Simulation summary

pseudomorphic Pt/Ta(110), 3 atomic layers by r2SCAN+rVV10 → work function 5.67 eV, shortest distance from the first layer to substrate Ta 2.67 Å, Bader charge per atom of the first layer -0.55 e, magnitude of the top layer's Hirshfeld spin moment per atom 0.24 μB, top layer's d-band centre relative to the Fermi level -2.08 eV
initially unpassivated iridium (100) surface with hydrogen adsorbed to an areal density of 27.2 atoms/nm², periodic surface cell, 1.18 nm² in area by RPBE//r2SCAN+rVV10 (remark: r2SCAN+rVV10 missed its lab check on level shifts) → work function 4.28 eV, change in work function from the unmodified surface -1.12 eV
atomic nitrogen overlayer on the tungsten (110) surface, slab area 1.14 × 10⁻¹⁴ cm² per cell by rev-vdW-DF2 → work function (14.1 per nm²) 6.15 eV, mean Bader charge per adsorbate (14.1 per nm²) -1.27 e
Si/Ti-terminated (131) surface of C54-type TiSi2 with an adsorbed NH3 layer (lattice constants a < b < c), slab area 1.11 × 10⁻¹⁴ cm² per cell by rev-vdW-DF2 (remark: at best metastable in rev-vdW-DF2; a forced packing, past saturation) → work function (7.2 per nm²) 2.19 eV, mean Bader charge per adsorbate (7.2 per nm²) -0.12 e
an adlayer of NH2 on Si-terminated hexagonal MoSi2(10-11), 1.07 nm² cell by rev-vdW-DF2 → work function (0.9 per nm²) 4.57 eV, mean Bader charge per adsorbate (0.9 per nm²) -0.68 e, work function (3.7 per nm²) 3.53 eV, mean Bader charge per adsorbate (3.7 per nm²) -0.71 e
pseudomorphic Zn/Ta(110), 1-ML overlayer by r2SCAN+rVV10 → work function 4.51 eV, shortest distance from the first layer to substrate Ta 2.70 Å, Bader charge per atom of the first layer -0.23 e, magnitude of the top layer's Hirshfeld spin moment per atom 0.00 μB
initially unpassivated molybdenum (100) surface with sulfur adsorbed to an areal density of 15.2 atoms/nm², periodic surface cell, 0.79 nm² in area by r2SCAN+rVV10 (remark: a rebuilt layer, which a real surface needn't reach; r2SCAN+rVV10's magnetism here may be an artefact; this method missed its lab check on level shifts) → work function 5.27 eV, change in work function from the unmodified surface 1.12 eV
SiF/IrSi(011), Si-terminated (axes b < a < c), slab area 1.57 × 10⁻¹⁴ cm² per cell by rev-vdW-DF2 → work function (5.7 per nm²) 5.54 eV, mean Bader charge per adsorbate (5.7 per nm²) 0.49 e, work function (6.4 per nm²) 5.84 eV, mean Bader charge per adsorbate (6.4 per nm²) 0.43 e, work function (7.6 per nm²) 5.87 eV, mean Bader charge per adsorbate (7.6 per nm²) 0.33 e
TiAl [P4/mmm], free-standing 0.85 nm diameter [100] nanowire, indices of the four-atom cell, 14 atoms per repeat, as Al7Ti7 by RPBE on rescaled r2SCAN geometries (remark: this method missed its lab check on elements' work functions) → work function 3.61 eV
initially unpassivated copper (111) surface with sulfur adsorbed to an areal density of 1.5 atoms/nm², periodic surface cell, 0.66 nm² in area by RPBE//r2SCAN+rVV10 (remark: r2SCAN+rVV10 missed its lab check on level shifts) → work function 4.95 eV, change in work function from the unmodified surface 0.29 eV
C6H6 adlayer on Si-terminated Mo3Si(110), slab area 1.35 × 10⁻¹⁴ cm² per cell by rev-vdW-DF2 → work function (0.7 per nm²) 4.37 eV, mean Bader charge per adsorbate (0.7 per nm²) 0.02 e, work function (1.5 per nm²) 4.22 eV, mean Bader charge per adsorbate (1.5 per nm²) 0.00 e, work function (2.2 per nm²) 4.20 eV, mean Bader charge per adsorbate (2.2 per nm²) -0.01 e
cubic Rh (rhodium) [Fm-3m], freestanding 0.67 nm thick membrane with (110) surface orientation, made, thickness: 5 atomic layers, adsorbate: Cl (ordered, top side only), coverage: 9.8 atoms/nm² by PBEsol on rescaled r2SCAN geometries (remark: this method missed its lab check on elements' work functions) → work function (mean of the top and bottom faces) 5.04 eV